Q: What does GLLB-SC give for a sheet of monoclinic ordered Sn0.5Ge0.5Se0.5Te0.5 in Pm, #6 (2-layer stack)?
A: The theoretical band gap is 0.44 eV.

Task: estimate the LDA result for a sheet of In2GaSeS3 in P3m1 (2 layers).
Answer: electronic DOS in a window of about ±0.2 eV centered on the Fermi energy 0.419 states/eV per atom

Task: estimate the rev-vdW-DF2 result for W4TeS3Se4 in Pm.
Answer: volume per atom 20.4 Å^3/atom

Q: What does LDA give for the (11-20) surface of InGaNAs in R3m (3.6 Å film)?
A: The mean NN distance is 2.067 Å, the slab thickness between the outermost nuclei is 2.956 Å and the min. internuclear distance is 1.843 Å.